Computed values

According to r²SCAN, La₂Au₂Sn in Immm has a plasma frequency of 3.78 eV, a rms Fermi velocity of 4.32 ×10⁵ m/s, a resistivity times mean free path of 16.5 ×10⁻¹⁶ Ω m², a lowest plasma frequency of 3.37 eV, a highest plasma frequency of 4.05 eV and a resistivity times mean free path along best axis of 13.3 ×10⁻¹⁶ Ω m².
According to r²SCAN, Zr6InAl in Pm-3 has a plasma frequency of 3.44 eV, a rms Fermi velocity of 2.87 ×10⁵ m/s and a resistivity times mean free path of 14.2 ×10⁻¹⁶ Ω m².
At the r2SCAN+rVV10 level, ordered Rb₀.₅K₀.₅PbBi in Imm2 shows a plasma frequency of 3.92 eV, a rms Fermi velocity of 10.3 ×10⁵ m/s, a resistivity times mean free path of 33.3 ×10⁻¹⁶ Ω m², a lowest plasma frequency of 0.49 eV, a highest plasma frequency of 4.86 eV and a resistivity times mean free path along best axis of 22.3 ×10⁻¹⁶ Ω m².
According to r²SCAN, Ca₅Pt₂In in I4/mcm has a plasma frequency of 1.92 eV, a rms Fermi velocity of 4.04 ×10⁵ m/s, a resistivity times mean free path of 58.3 ×10⁻¹⁶ Ω m², a lowest plasma frequency of 1.88 eV, a highest plasma frequency of 1.94 eV and a resistivity times mean free path along best axis of 56.7 ×10⁻¹⁶ Ω m².
At the r2SCAN+rVV10 level, Sr₂GaBi₄ in I4/mmm shows a plasma frequency of 6.08 eV, a rms Fermi velocity of 11.9 ×10⁵ m/s, a resistivity times mean free path of 16.5 ×10⁻¹⁶ Ω m², a lowest plasma frequency of 2.49 eV, a highest plasma frequency of 7.24 eV and a resistivity times mean free path along best axis of 12.0 ×10⁻¹⁶ Ω m².
At the r²SCAN level, CeIn2 in Imma shows a plasma frequency of 2.65 eV, a rms Fermi velocity of 4.10 ×10⁵ m/s, a resistivity times mean free path of 30.4 ×10⁻¹⁶ Ω m², a lowest plasma frequency of 2.49 eV, a highest plasma frequency of 2.94 eV and a resistivity times mean free path along best axis of 28.9 ×10⁻¹⁶ Ω m².
According to r²SCAN, NiIn4 in Im-3m has a plasma frequency of 7.58 eV, a rms Fermi velocity of 10.3 ×10⁵ m/s and a resistivity times mean free path of 9.10 ×10⁻¹⁶ Ω m².
According to r²SCAN, ZrRhCuSn in F-43m has a plasma frequency of 1.11 eV, a rms Fermi velocity of 1.96 ×10⁵ m/s and a resistivity times mean free path of 81.4 ×10⁻¹⁶ Ω m².
At the r²SCAN level, MnCo2 in P-3m1 shows a plasma frequency of 6.20 eV, a rms Fermi velocity of 5.46 ×10⁵ m/s, a resistivity times mean free path of 8.86 ×10⁻¹⁶ Ω m², a lowest plasma frequency of 6.17 eV, a highest plasma frequency of 6.28 eV and a resistivity times mean free path along best axis of 8.85 ×10⁻¹⁶ Ω m².
At the r²SCAN level, ScAgGe₂ in P4/mmm shows a plasma frequency of 6.20 eV, a rms Fermi velocity of 7.83 ×10⁵ m/s, a resistivity times mean free path of 10.6 ×10⁻¹⁶ Ω m², a lowest plasma frequency of 6.04 eV, a highest plasma frequency of 6.50 eV and a resistivity times mean free path along best axis of 9.18 ×10⁻¹⁶ Ω m².
At the r²SCAN level, Ti₂Se₃ in C2/m shows a plasma frequency of 1.56 eV, a rms Fermi velocity of 2.06 ×10⁵ m/s, a resistivity times mean free path of 45.1 ×10⁻¹⁶ Ω m², a lowest plasma frequency of 1.40 eV, a highest plasma frequency of 1.66 eV and a resistivity times mean free path along best axis of 42.2 ×10⁻¹⁶ Ω m².
At the r2SCAN+U level, Bi2NiTeO8 in Cmmm shows a plasma frequency of 1.93 eV, a rms Fermi velocity of 2.99 ×10⁵ m/s, a resistivity times mean free path of 42.6 ×10⁻¹⁶ Ω m², a lowest plasma frequency of 1.13 eV, a highest plasma frequency of 2.26 eV and a resistivity times mean free path along best axis of 30.5 ×10⁻¹⁶ Ω m².
At the r²SCAN level, Hf₄CO in P2₁/c shows a plasma frequency of 2.92 eV, a rms Fermi velocity of 4.16 ×10⁵ m/s, a resistivity times mean free path of 25.3 ×10⁻¹⁶ Ω m², a lowest plasma frequency of 2.39 eV, a highest plasma frequency of 3.67 eV and a resistivity times mean free path along best axis of 16.2 ×10⁻¹⁶ Ω m².
At the r²SCAN level, HfTiCSb in P6₃mc shows a plasma frequency of 4.85 eV, a rms Fermi velocity of 5.21 ×10⁵ m/s, a resistivity times mean free path of 11.3 ×10⁻¹⁶ Ω m², a lowest plasma frequency of 4.00 eV, a highest plasma frequency of 5.22 eV and a resistivity times mean free path along best axis of 9.59 ×10⁻¹⁶ Ω m².
At the r²SCAN level, Pd₅InBi in P4/mmm shows a plasma frequency of 3.76 eV, a rms Fermi velocity of 7.03 ×10⁵ m/s, a resistivity times mean free path of 26.9 ×10⁻¹⁶ Ω m², a lowest plasma frequency of 3.34 eV, a highest plasma frequency of 4.47 eV and a resistivity times mean free path along best axis of 19.8 ×10⁻¹⁶ Ω m².
According to r²SCAN, Ni₅Cu₂Al in Pbam has a plasma frequency of 4.14 eV, a rms Fermi velocity of 3.31 ×10⁵ m/s, a resistivity times mean free path of 11.2 ×10⁻¹⁶ Ω m², a lowest plasma frequency of 3.80 eV, a highest plasma frequency of 4.38 eV and a resistivity times mean free path along best axis of 9.58 ×10⁻¹⁶ Ω m².